Computed values

Sr2SmPaO6 [P21/c] / r2SCAN (remark: 4f levels left out) / SOC-corrected formation energy: -3.612 eV/atom